With scalar-relativistic r2SCAN, we obtain for a pair of neutral In and Pt atoms in vacuum (lowest electronic state identified) an energy of the HOMO with the atoms 0.4 Å apart of -5.26 eV, an energy of the HOMO with the atoms 0.45 Å apart of -5.79 eV, an energy of the HOMO with the atoms 0.5 Å apart of -6.17 eV, an energy of the HOMO with the atoms 0.6 Å apart of -2.70 eV, an energy of the HOMO with the atoms 0.7 Å apart of -2.57 eV and an energy of the HOMO with the atoms 0.8 Å apart of -3.48 eV.
Calculations on an isolated pair of neutral Ar and Y atoms (lowest electronic state found) with scalar-relativistic r2SCAN yield an energy of the HOMO with the atoms 0.25 Å apart of -3.58 eV, an energy of the HOMO with the atoms 0.3 Å apart of -3.54 eV, an energy of the HOMO with the atoms 0.35 Å apart of -3.17 eV, an energy of the HOMO with the atoms 0.4 Å apart of -2.99 eV, an energy of the HOMO with the atoms 0.45 Å apart of -2.74 eV and an energy of the HOMO with the atoms 0.5 Å apart of -2.78 eV.
With scalar-relativistic r2SCAN, we obtain for an isolated pair of neutral Ge and Zr atoms (lowest electronic state found) an energy of the HOMO with the atoms 0.7 Å apart of -4.23 eV, an energy of the HOMO with the atoms 0.8 Å apart of -4.36 eV, an energy of the HOMO with the atoms 0.9 Å apart of -4.41 eV, an energy of the HOMO with the atoms 1 Å apart of -3.90 eV, an energy of the HOMO with the atoms 1.1 Å apart of -3.41 eV and an energy of the HOMO with the atoms 1.2 Å apart of -3.00 eV.
Calculations on a pair of neutral P and Y atoms in vacuum (lowest electronic state identified) with scalar-relativistic r2SCAN yield an energy of the HOMO with the atoms 0.5 Å apart of -4.52 eV, an energy of the HOMO with the atoms 0.6 Å apart of -4.58 eV, an energy of the HOMO with the atoms 0.7 Å apart of -4.61 eV, an energy of the HOMO with the atoms 0.8 Å apart of -3.92 eV, an energy of the HOMO with the atoms 0.9 Å apart of -4.12 eV and an energy of the HOMO with the atoms 1 Å apart of -2.95 eV.
Calculations on an isolated pair of neutral B and Ar atoms (lowest electronic state found) with scalar-relativistic r2SCAN yield an energy of the HOMO with the atoms 1.3 Å apart of -3.56 eV, an energy of the HOMO with the atoms 1.4 Å apart of -3.57 eV, an energy of the HOMO with the atoms 1.5 Å apart of -3.59 eV, an energy of the HOMO with the atoms 1.6 Å apart of -3.62 eV, an energy of the HOMO with the atoms 1.8 Å apart of -3.72 eV and an energy of the HOMO with the atoms 2 Å apart of -3.87 eV.
Calculations on an isolated pair of neutral Mo and Cs atoms (lowest electronic state found) with scalar-relativistic r2SCAN yield an energy of the HOMO with the atoms 0.8 Å apart of -3.87 eV, an energy of the HOMO with the atoms 0.9 Å apart of -4.15 eV, an energy of the HOMO with the atoms 1 Å apart of -4.28 eV, an energy of the HOMO with the atoms 1.1 Å apart of -4.56 eV, an energy of the HOMO with the atoms 1.2 Å apart of -4.35 eV and an energy of the HOMO with the atoms 1.3 Å apart of -4.54 eV.
With scalar-relativistic r2SCAN, we obtain for a pair of neutral Pd and Cd atoms in vacuum (lowest electronic state identified) an energy of the HOMO with the atoms 2.4 Å apart of -4.46 eV.
With scalar-relativistic r2SCAN, we obtain for a pair of neutral Mg and Se atoms in vacuum (lowest electronic state identified) an energy of the HOMO with the atoms 1.8 Å apart of -5.57 eV, an energy of the HOMO with the atoms 2 Å apart of -5.22 eV and an energy of the HOMO with the atoms 2.2 Å apart of -4.98 eV.
With scalar-relativistic r2SCAN, we obtain for a pair of neutral Al and Sn atoms in vacuum (lowest electronic state identified) an energy of the HOMO with the atoms 0.6 Å apart of -2.46 eV, an energy of the HOMO with the atoms 0.7 Å apart of -5.08 eV, an energy of the HOMO with the atoms 0.8 Å apart of -7.00 eV, an energy of the HOMO with the atoms 0.9 Å apart of -6.52 eV, an energy of the HOMO with the atoms 1 Å apart of -6.15 eV and an energy of the HOMO with the atoms 1.1 Å apart of -6.10 eV.
With scalar-relativistic r2SCAN, we obtain for an isolated pair of neutral Kr and Ba atoms (lowest electronic state found) an energy of the HOMO with the atoms 3.75 Å apart of -3.07 eV and an energy of the HOMO with the atoms 4 Å apart of -3.12 eV.
With scalar-relativistic r2SCAN, we obtain for an isolated pair of neutral Mn and Ni atoms (lowest electronic state found) an energy of the HOMO with the atoms 0.25 Å apart of -6.31 eV, an energy of the HOMO with the atoms 0.3 Å apart of -5.46 eV, an energy of the HOMO with the atoms 0.35 Å apart of -4.45 eV, an energy of the HOMO with the atoms 0.4 Å apart of -5.13 eV, an energy of the HOMO with the atoms 0.45 Å apart of -4.73 eV and an energy of the HOMO with the atoms 0.5 Å apart of -4.60 eV.
With scalar-relativistic r2SCAN, we obtain for a pair of neutral Cu and W atoms in vacuum (lowest electronic state identified) an energy of the HOMO with the atoms 0.8 Å apart of -4.42 eV, an energy of the HOMO with the atoms 0.9 Å apart of -4.21 eV, an energy of the HOMO with the atoms 1 Å apart of -4.11 eV, an energy of the HOMO with the atoms 1.1 Å apart of -4.64 eV, an energy of the HOMO with the atoms 1.2 Å apart of -4.62 eV and an energy of the HOMO with the atoms 1.3 Å apart of -4.57 eV.
With scalar-relativistic r2SCAN, we obtain for a pair of neutral N and S atoms in vacuum (lowest electronic state identified) an energy of the HOMO with the atoms 0.1 Å apart of -2.78 eV, an energy of the HOMO with the atoms 0.125 Å apart of -2.81 eV, an energy of the HOMO with the atoms 0.15 Å apart of -2.86 eV, an energy of the HOMO with the atoms 0.2 Å apart of -2.05 eV, an energy of the HOMO with the atoms 0.25 Å apart of -3.33 eV and an energy of the HOMO with the atoms 0.3 Å apart of -3.81 eV.
With scalar-relativistic r2SCAN, we obtain for a pair of neutral F and Mg atoms in vacuum (lowest electronic state identified) an energy of the HOMO with the atoms 0.4 Å apart of -4.93 eV, an energy of the HOMO with the atoms 0.45 Å apart of -4.23 eV, an energy of the HOMO with the atoms 0.5 Å apart of -3.90 eV, an energy of the HOMO with the atoms 0.6 Å apart of -3.40 eV, an energy of the HOMO with the atoms 0.7 Å apart of -3.04 eV and an energy of the HOMO with the atoms 0.8 Å apart of -2.67 eV.
Calculations on a pair of neutral Zn and Pb atoms in vacuum (lowest electronic state identified) with scalar-relativistic r2SCAN yield an energy of the HOMO with the atoms 2.4 Å apart of -4.44 eV.
With scalar-relativistic r2SCAN, we obtain for a pair of neutral Ru and Cd atoms in vacuum (lowest electronic state identified) an energy of the HOMO with the atoms 2.4 Å apart of -4.21 eV and an energy of the HOMO with the atoms 2.6 Å apart of -4.30 eV.